Calculated properties

| Crystal | Symmetry | Case | Method | Remark | Bulk elastic modulus [GPa] |
|---|---|---|---|---|---|
| BaSrScRuO6 | F-43m, No. 216 | - | HSE06 | not the ground state | 167 |
| Fe2PtAlC | P4/mmm, No. 123 | - | LDA | doubtful | 245 |
| carbon ditelluride (CTe2) | Cmce, No. 64 | at 0.5 GPa | rVV10 | - | 13 |
| Sr2YScAg4Zn4 | C2/m | - | PBEsol | - | 54 |
| niobium diarsenide (NbAs2) | C2/m, No. 12 | started as C2 | PET-OMat-S (machine-learned potential) | - | 110 |
| ZnInAsS | R3m, No. 160 | - | PET-MAD-S 1.6 (machine-learned potential) | - | 60 |
| Ag2AlGaSe4 | I-4, No. 82 | - | PET-MAD-S 1.6+D3(BJ) (machine-learned potential) | - | 56 |
| TiFe3PtNi | Amm2 | - | MACE-MPA-0 (machine-learned potential) | - | 173 |
| Mg4SSe2Te | I-42m, No. 121 | - | r²SCAN | - | 49 |
| Ti3Ru2Cu | I4/mmm, No. 139 | I4/mmm order with 67% unlike pairs | PET-OMAD-S (machine-learned potential) | - | 178 |
| U2PN2 | P-3m1, No. 164 | - | SevenNet-0 (machine-learned potential) | - | 143 |
| Ba4Au2BiP | Pmmm, No. 47 | - | PBEsol | - | 39 |
| Sr3Al | P4/mmm, No. 123 | - | PET-OMat-S (machine-learned potential) | - | 16 |
| Ca2Ni3PdGe2P2 | C2, No. 5 | - | PET-OMat-S (machine-learned potential) | - | 97 |
| Zr2MnPt9 | P4/mmm, No. 123 | - | SevenNet-l3i5 (machine-learned potential) | - | 212 |
| TaWAl6 | C2/m | - | MACE-MPA-0 (machine-learned potential) | - | 162 |